Simulation summary

crystal; system; functional; remark; (0/-) charge transition level below the CBM [eV]; (0/-) charge transition level above the VBM [eV]
N_O defect in amorphous InGaZnO₄; original O-site coordination: Ga, Zn and In at 1.89, 1.95 and 2.12 Å, respectively; HSE06 hybrid DFT; "a learned potential made the glass; not checked against measurements, and a related check on crystals missed; a single hole may be bound too weakly; one site in one model"; 0.91; 1.49